Calculated properties

We ran LAK on r2SCAN geometries on an O vacancy holding one H (charge 0; as H on metal; the missing O was bonded to 2 In and 2 Zn; nearest metals In at 2.1 Å, Zn at 2.4 Å, In at 2.4 Å, Zn at 2.6 Å and Ga at 4.1 Å) in amorphous InGaZnO4 of low density (5.24 g/cm³) (remark: not checked against measurements; a learned potential made the glass; this form is never the stable one in HSE06) and found that its standard deviation of the whole ESR pattern from In, Ga and H hyperfine splittings is 559.1 mT, its standard deviation of the whole ESR pattern from In, Ga and H hyperfine splittings (without the nucleus that adds most) is 90.6 mT and its participation ratio of the spin (as a share of a cell of about 170 atoms) is 0.038.